Calculated properties

Within DFT-r2SCAN, the (100) surface of Rb2Gd4Cu4S9 (C2/m) (ending in half a plane of S over Rb) is found to have an out-of-plane displacement of outer sulfur atoms (positive away from the slab centre) of -0.30 angstrom.
Within r2SCAN+rVV10, the (110) surface plane of NaCl-type yttrium bismuthide (terminated by a half-occupied layer of YBi over YBi) is found to have an out-of-plane displacement of outer yttrium atoms (positive away from the slab centre) of -0.31 angstrom and an out-of-plane displacement of outer bismuth atoms (positive away from the slab centre) of 0.09 angstrom.